DFT results

SrMoMnP2 (I-4m2)
functional: r²SCAN
relative change in magnetic moment per unit volumetric strain, (dM/M)/(dV/V): 0.54
inverse volume compressibility: 75.3 GPa

Ce3CuSiS7 (P63)
functional: r²SCAN
relative change in magnetic moment per unit volumetric strain, (dM/M)/(dV/V): 0.11
inverse volume compressibility: 66.4 GPa

VRh2Pt (P4/mmm)
functional: r²SCAN
relative change in magnetic moment per unit volumetric strain, (dM/M)/(dV/V): 4.93
inverse volume compressibility: 266 GPa

Fe3Sb(PO4)4 (Pm)
functional: r²SCAN+U
relative change in magnetic moment per unit volumetric strain, (dM/M)/(dV/V): 0.45
inverse volume compressibility: 46.1 GPa

TiFe12 (I4/mmm)
functional: r²SCAN
relative change in magnetic moment per unit volumetric strain, (dM/M)/(dV/V): 0.63
inverse volume compressibility: 157 GPa

TiVBi (I4/mmm)
functional: r²SCAN+rVV10
relative change in magnetic moment per unit volumetric strain, (dM/M)/(dV/V): 1.42
inverse volume compressibility: 46.5 GPa

Ni3VSe2S2 (Cmm2)
functional: r²SCAN
relative change in magnetic moment per unit volumetric strain, (dM/M)/(dV/V): 0.94
inverse volume compressibility: 47.4 GPa

CrPd6Sn (P4/mmm)
functional: r²SCAN
relative change in magnetic moment per unit volumetric strain, (dM/M)/(dV/V): 0.65
inverse volume compressibility: 166 GPa

LiCrSi2O6 (C2/c)
functional: r²SCAN+U
relative change in magnetic moment per unit volumetric strain, (dM/M)/(dV/V): 0.11
inverse volume compressibility: 134 GPa

CuAl2Cr3S8 (R3m)
functional: r²SCAN
relative change in magnetic moment per unit volumetric strain, (dM/M)/(dV/V): 0.41
inverse volume compressibility: 98.2 GPa

Cu2Fe5(PO4)6 (P-1)
functional: r²SCAN+U
relative change in magnetic moment per unit volumetric strain, (dM/M)/(dV/V): 0.05
inverse volume compressibility: 116 GPa

Sc8Cu2Ga (C2/m)
functional: r²SCAN
relative change in magnetic moment per unit volumetric strain, (dM/M)/(dV/V): 2.18
inverse volume compressibility: 66.6 GPa

YMgBi2 (P4/nmm)
functional: r²SCAN+rVV10
relative change in magnetic moment per unit volumetric strain, (dM/M)/(dV/V): -0.20
inverse volume compressibility: 52.5 GPa

VW2MnB4 (Pmm2)
functional: r²SCAN
relative change in magnetic moment per unit volumetric strain, (dM/M)/(dV/V): 1.60
inverse volume compressibility: 300 GPa

NbTe2 (P63/mmc)
functional: r²SCAN+rVV10
relative change in magnetic moment per unit volumetric strain, (dM/M)/(dV/V): 1.91
inverse volume compressibility: 27.1 GPa

CeCoGe3 (I4mm)
functional: r²SCAN
relative change in magnetic moment per unit volumetric strain, (dM/M)/(dV/V): 1.09
inverse volume compressibility: 103 GPa